Calculated properties

When interstitial fluorine in ferroelectric orthorhombic ZrO2 is calculated with DD-RSH-CAM, the minimum F–Zr interatomic distance in charge state -1 is 2.18 Å.